We ran GGA-PBEsol on Co$_{3}$Fe$_{3}$Ni (space group I4mm) and found that its lowest zone-centre optic mode frequency (negative when imaginary) is 82.19 1/cm.